Calculated properties

Ca2TaMoO6 (C2/m) by r2SCAN+U shifted to the HSE06 gap -> refractive index at 589 nm (at 25° from a) 2.32, refractive index at 589 nm (at 27° from b) 2.35, refractive index at 589 nm (at 29° from c) 2.37